{"compound": "beta-Ga2O3", "space_group": "C2/m", "system": "Cd on Ga's site, charge 0, spin 1/2, on the Ga site with 6 O at a mean 2.00 Å, about C1 symmetry, nucleus: O with 3 Ga at 1.86 to 2.07 Å and 1 Cd at 2.21 Å, 4.35 Å from the atom with the most spin", "method": "PBEsol on HSE06 geometries", "isotropic ¹⁷O hyperfine coupling a [MHz]": -20.4, "axial ¹⁷O hyperfine coupling b (A∥ = a + 2b) [MHz]": -22.4, "quadrupole coupling eQVzz/h of ¹⁷O [MHz]": -2.17, "net spin on the atom (in its Voronoi cell) [electrons]": 0.140}
{"compound": "θ-Al₂O₃", "space_group": "C2/m, #12", "system": "substitutional Mg on the Al site paired with a missing O atom, charge 0, spin 1/2, on the O site with 3 Al at a mean 1.83 Å and the Al site with 6 O at a mean 1.93 Å, about C1 symmetry, nucleus: O with 3 Al at 1.74 to 1.89 Å, 1.74 Å from the atom with the most spin, the higher in isotropic coupling's size of 2 such", "method": "PBEsol on HSE06 geometries", "remark": "this charge is never the stable one", "isotropic ¹⁷O hyperfine coupling a [MHz]": -30.9, "axial ¹⁷O hyperfine coupling b (A∥ = a + 2b) [MHz]": -6.34, "quadrupole coupling eQVzz/h of ¹⁷O [MHz]": 3.79, "net spin on the atom (in its Voronoi cell) [electrons]": 0.042}
{"compound": "baddeleyite-type HfO₂", "system": "substitutional Os on the Hf site, charge 0, spin 1, about C1 symmetry, nucleus: O with 3 Hf at 2.07 to 2.13 Å, 2.71 Å from the atom with the most spin", "method": "PBEsol on HSE06 geometries", "isotropic ¹⁷O hyperfine coupling a [MHz]": -12.3, "axial ¹⁷O hyperfine coupling b (A∥ = a + 2b) [MHz]": -4.09, "quadrupole coupling eQVzz/h of ¹⁷O [MHz]": 1.13, "net spin on the atom (in its Voronoi cell) [electrons]": 0.058}
{"compound": "alpha-quartz GeO₂", "space_group": "P3₁21, #152", "system": "substitutional Al on the Ge site paired with substitutional Si on the Ge site, charge +1, spin 1, about C1 symmetry, nucleus: O with 1 Al at 1.68 Å and 1 Ge at 1.73 Å, 2.95 Å from the atom with the most spin", "method": "HSE", "isotropic ¹⁷O hyperfine coupling a [MHz]": -6.82, "axial ¹⁷O hyperfine coupling b (A∥ = a + 2b) [MHz]": -6.02, "quadrupole coupling eQVzz/h of ¹⁷O [MHz]": -5.22, "field-gradient asymmetry η": 0.09, "net spin on the atom (in its Voronoi cell) [electrons]": 0.103, "net s spin on the atom (in its PAW sphere) [electrons]": 0.003}
{"compound": "cubic Y₂O₃", "system": "substitutional Al on the Y site paired with substitutional N on the O site, charge +2, spin 1/2, on the Y site with 6 O at a mean 2.28 Å, about C1 symmetry, nucleus: O with 3 Y at 2.18 to 2.20 Å, 2.99 Å from the atom with the most spin", "method": "PBEsol on HSE06 geometries", "isotropic ¹⁷O hyperfine coupling a [MHz]": -6.11, "axial ¹⁷O hyperfine coupling b (A∥ = a + 2b) [MHz]": -4.78, "quadrupole coupling eQVzz/h of ¹⁷O [MHz]": 1.01, "net spin on the atom (in its Voronoi cell) [electrons]": 0.031}
{"compound": "HfZrO₄", "space_group": "Pc, #7", "system": "substitutional Al on the Zr site paired with substitutional Ta on the Hf site, polar orthorhombic phase, Hf and Zr in alternate (001) planes, charge +1, spin 1/2, about C1 symmetry, nucleus: O with 1 Al at 1.96 Å, 1 Hf at 2.32 Å and 1 Zr at 2.48 Å, with the most spin", "method": "r²SCAN on HSE06 geometries", "remark": "a lower, rearranged state exists; in a test radical the isotropic part was over 25% off the all-electron value", "isotropic ¹⁷O hyperfine coupling a [MHz]": -94.0, "axial ¹⁷O hyperfine coupling b (A∥ = a + 2b) [MHz]": -114}
{"compound": "baddeleyite (ZrO₂)", "system": "substitutional N on the O site paired with substitutional Si on the Zr site, charge 0, spin 1/2, on the O site with 4 Zr at a mean 2.21 Å, about C1 symmetry, nucleus: O with 3 Zr at 2.07 to 2.17 Å, 2.41 Å from the atom with the most spin", "method": "r²SCAN on HSE06 geometries", "remark": "this charge is never the stable one; in a test radical the isotropic part was over 25% off the all-electron value", "isotropic ¹⁷O hyperfine coupling a [MHz]": -51.7, "axial ¹⁷O hyperfine coupling b (A∥ = a + 2b) [MHz]": -24.2}
{"compound": "MgO", "space_group": "Fm3̄m, #225", "system": "substitutional Na on the Mg site paired with a missing Mg atom, charge 0, spin 3/2, about Cs symmetry, nucleus: O with 6 Mg at 2.09 to 2.16 Å, 2.77 Å from the atom with the most spin", "method": "DD-PBE0 on HSE06 geometries", "isotropic ¹⁷O hyperfine coupling a [MHz]": -3.71, "axial ¹⁷O hyperfine coupling b (A∥ = a + 2b) [MHz]": -3.64, "quadrupole coupling eQVzz/h of ¹⁷O [MHz]": -1.20, "net spin on the atom (in its Voronoi cell) [electrons]": 0.061}